DFT results

According to r²SCAN shifted to the HSE06 gap+SOC, SrCaBiI (R-3m) has a refractive index at 589 nm (across c) of 3.02 and a refractive index at 589 nm (along c) of 2.80.
According to r²SCAN shifted to the HSE06 gap+SOC, SrMgBiI (R-3m) has a refractive index at 589 nm (across c) of 3.14 and a refractive index at 589 nm (along c) of 3.01.
At the r²SCAN+U shifted to the HSE06 gap level, Sr3Ti2MoO9 (C2/m) shows a refractive index at 589 nm (at 34° from a) of 3.31, a refractive index at 589 nm (along b) of 3.35 and a refractive index at 589 nm (at 33° from c) of 3.76.
At the r²SCAN+U shifted to the HSE06 gap level, Na3MnSiO4(CO3) (P2_1/m) shows a refractive index at 589 nm (at 22° from a) of 1.63, a refractive index at 589 nm (along b) of 1.72 and a refractive index at 589 nm (at 22° from c) of 1.75.